{"compound": "Ni3InSnS2 (nickel indium tin sulfide)", "space_group": "R-3m", "method": "PBEsol+DMFT", "calculated band gap [eV]": 0.00}
{"compound": "LaScAl2O6", "space_group": "P-3m1", "method": "PBEsol", "calculated band gap [eV]": 3.54}
{"compound": "C3H5NTe2", "space_group": "P-1", "system": "at 4 GPa", "method": "HSE06+D3", "calculated band gap [eV]": 1.96}
{"compound": "Zn4AlGaO7", "space_group": "P63/mmc", "system": "-1.5% biaxial strain in the (0001) plane", "method": "HSE06", "calculated band gap [eV]": 2.99}
{"compound": "Ta3Cr5", "space_group": "Cmmm", "system": "+1.5% uniaxial strain along [010]", "method": "OFR2", "calculated band gap [eV]": 0.00}
{"compound": "ordered Rb0.25K0.75I", "space_group": "Cmmm", "system": "on the lattice of RbTl3I4", "method": "PBEsol", "calculated band gap [eV]": 3.92}
{"compound": "Zr4C2NO", "space_group": "Imma", "method": "HSE06", "calculated band gap [eV]": 0.00}
{"compound": "CaK2Se2 (calcium potassium selenide)", "space_group": "P-3m1", "system": "+1.6% biaxial strain in the (10-10) plane", "method": "LDA", "calculated band gap [eV]": 2.12}
{"compound": "Ca2SF2", "space_group": "P-3m1", "method": "HSE06", "calculated band gap [eV]": 4.78}
{"compound": "NbRu intermetallic", "space_group": "P4/nmm", "method": "r2SCAN", "calculated band gap [eV]": 0.00}
{"compound": "LaNiBi2 intermetallic", "space_group": "P4/nmm", "method": "HSE06", "calculated band gap [eV]": 0.00}
{"compound": "ordered In0.125Ga0.875Te0.375Se0.625", "space_group": "P3m1", "system": "+3% biaxial strain in the (0001) plane", "method": "r²SCAN50", "calculated band gap [eV]": 2.67}
{"compound": "B1 NbC", "system": "+2.25% shear strain between [110] and [001]", "method": "HISS", "calculated band gap [eV]": 0.00, "measured": "unstrained NbC (NaCl type, Fm-3m): band gap 0 eV (a metal, no gap)"}
{"compound": "ordered AgSn0.5Ge0.5SiP3", "space_group": "P1", "system": "P1 order with 71% unlike pairs", "method": "PBEsol", "calculated band gap [eV]": 0.00}
{"compound": "TlNiAlF6", "space_group": "P312", "system": "+1.2% biaxial strain in the (0001) plane", "method": "evGW@r²SCAN", "remark": "doubtful: the step to a band edge, which was taken from another method's bands, may not hold here", "calculated band gap [eV]": 9.41}
{"compound": "MnGeO2", "space_group": "P4/nmm", "method": "rev-vdW-DF2", "calculated band gap [eV]": 0.00}
{"compound": "Se", "space_group": "R-3m", "system": "at 4 GPa", "method": "HSEsol", "calculated band gap [eV]": 0.00, "measured": "Se (grey (trigonal), P3121) at ambient pressure: band gap 1.8 eV"}
{"compound": "PbGe3Se6", "space_group": "Pm", "system": "+2.25% shear strain between [100] and [010]", "method": "HSE06", "calculated band gap [eV]": 0.00}
{"compound": "C15H15N3O2", "space_group": "P-1", "system": "at 2 GPa", "method": "HSE06+D3(BJ)", "calculated band gap [eV]": 1.84}
{"compound": "PbSiP2", "space_group": "I-42d", "method": "HSE12s", "calculated band gap [eV]": 0.19}
{"compound": "C8H4Cl2N2", "space_group": "C2/c", "system": "at 4 GPa", "method": "TASK", "calculated band gap [eV]": 2.57}
{"compound": "PbGe13Si2", "space_group": "P3m1", "method": "AM05", "calculated band gap [eV]": 0.00}
{"compound": "SrO2", "space_group": "C2/c", "system": "+0.75% shear strain between [010] and [001]", "method": "HSE06", "calculated band gap [eV]": 5.06}
{"compound": "Mo3Rh intermetallic", "space_group": "Pm-3n", "system": "+1.5% biaxial strain in the (110) plane", "method": "HSE06", "calculated band gap [eV]": 0.00}
{"compound": "Ag5FCl4", "space_group": "I4/mmm", "system": "on the lattice of Ag5FBr4", "method": "B3LYP", "calculated band gap [eV]": 2.24}
{"compound": "Al2O3 (aluminum oxide)", "space_group": "Pbca", "method": "HSE06", "calculated band gap [eV]": 7.67, "measured": "Al2O3 (phase not stated): band gap 8.7 eV (approximate value)"}
{"compound": "Ti6CoPt intermetallic", "space_group": "I4/mmm", "system": "-2% biaxial strain in the (001) plane", "method": "HSE06", "calculated band gap [eV]": 0.00}
{"compound": "V3PbC", "space_group": "Cmcm", "system": "at 4 GPa", "method": "PBEsol", "calculated band gap [eV]": 0.00}
{"compound": "ordered Sc2Cd0.5Zn0.5Cu", "space_group": "R-3m", "system": "+1.5% biaxial strain in the (0001) plane, other dimensions held", "method": "HSEsol+SOC", "calculated band gap [eV]": 0.00}
{"compound": "CaAl2Te4 (calcium aluminum telluride)", "space_group": "P-42m", "method": "HSE06", "calculated band gap [eV]": 1.96}
{"compound": "IrCu3 intermetallic", "space_group": "C2/m", "system": "+2% biaxial strain in the (001) plane", "method": "N12", "calculated band gap [eV]": 0.00}
{"compound": "Rh2NiAl4 intermetallic", "space_group": "R-3m", "system": "-4.5% biaxial strain in the (0001) plane", "method": "LDA", "calculated band gap [eV]": 0.00}